crystal & case & method & remark & result \\
\hline
clean Cu(111) & reaction RuO4 → RuO3* + O* at a full inhibitor layer of acetylacetone (enol) (bound by Hacac → C5H7O2* + ½ H2; 2.7 per nm²), supercell area of 1.48 nm² & r2SCAN+rVV10 & the inhibitors move aside, over an unknown barrier & length of the reacting Ru–O bond in the transition-state structure 2.43 Å; length of the reacting Ru–Cu bond in the transition-state structure 2.84 Å; length of the reacting O–Cu bond in the transition-state structure 1.94 Å \\
amorphous SiO₂ with 4.1 OH per 100 Å² of surface & reaction [C2H3O2]* + Ru(acac)3 → acac* + [C2H3O2]Ru(acac)2 (Ru(acac)3 = tris(acetylacetonato)ruthenium) at a full inhibitor layer of acetic acid (bound by AcOH + OH* → C2H3O2* + H2O; 3.4 per nm²), less one molecule per cell,, supercell area of 1.45 nm² & r2SCAN+rVV10 & one patch of a glass that a learned potential made; the slab has a lower form & TS Ru–O distance (reacting, shortest of 3) 2.08 Å; largest of 3 reacting Ru–O interatomic distances at the saddle point 3.06 Å; shorter of the two reacting O-Si distances at the TS 1.68 Å; transition-state O-Si distance of the reacting pairs, longer of the two 2.28 Å \\
bare TiN(100) & reaction RuO4 → RuO3* + O* at a full inhibitor layer of trichloro(propyl)silane (bound by Si(nPr)Cl3 → SiC3H7Cl2* + Cl*; 1.7 per nm²), 1.78 nm² cell & r2SCAN+rVV10 & - & length of the reacting Ru–O bond in the transition-state structure 2.78 Å; length of the reacting O–Ti bond in the transition-state structure 1.71 Å \\